crystal  space group  system  theory  nearest-neighbor distance averaged over all atoms [Å]  average of the 12 shortest interatomic distances from the Ca site [Å]
orthorhombic Ca<sub>2</sub>Au<sub>3</sub>Si  Pmm2, orthorhombic  cell parameters taken from Sr<sub>2</sub>Au<sub>3</sub>Si  DFT (r2SCAN)  2.781  3.355